* Ba2Au3Sn4As in P-4m2: DFT (r2SCAN) N(EF) with SOC 0.35 per eV per atom
* Au5 Mn1 in P4/mmm: DFT (r2SCAN) N(EF) with SOC 0.32 per eV per atom
* Au1 La2 Rh3 Sn4 in P-4m2: DFT (r2SCAN) N(EF) with SOC 0.66 per eV per atom
* Co1 Hf3 Rh2 in P4/mmm: DFT (r2SCAN) N(EF) with SOC 0.61 per eV per atom, cohesive energy with SOC 6.27 eV atom⁻¹
* SrLaPd2Sb2 in P-3m1: r²SCAN+rVV10 N(EF) with SOC 0.26 per eV per atom
* tin monotelluride (SnTe) in P6_3/mmc: r²SCAN+rVV10 N(EF) with SOC 0.15 per eV per atom
* NbVPt6 in P4/mmm: DFT (r2SCAN) N(EF) with SOC 0.48 per eV per atom, cohesive energy with SOC 5.80 eV atom⁻¹
* Mn3 Ni4 Sn1 in R-3m: DFT (r2SCAN) N(EF) with SOC 0.43 per eV per atom
* Cu1 Pa1 Pd6 in P4/mmm: DFT (r2SCAN) N(EF) with SOC 0.27 per eV per atom
* Bi1 Ge2 Y5 in I4/mcm: DFT (r2SCAN) N(EF) with SOC 0.65 per eV per atom
* Au2 Ge1 Sc1 in Cmcm: DFT (r2SCAN) N(EF) with SOC 0.36 per eV per atom
* Al1 B2 Fe5 Ta2 in P4/mbm: DFT (r2SCAN) N(EF) with SOC 0.35 per eV per atom, cohesive energy with SOC 5.70 eV atom⁻¹